monoclinic WMoO6 (P2_1) (-3% biaxial strain in the (001) plane, other dimensions held) was studied in r2SCAN, where its computed minimum vertical band gap equals 1.739 eV.
Within PBE, SrPbTi2O6 (Pmm2) (+1.2% uniaxial strain along [010]) is found to have a computed minimum vertical band gap of 2.784 eV.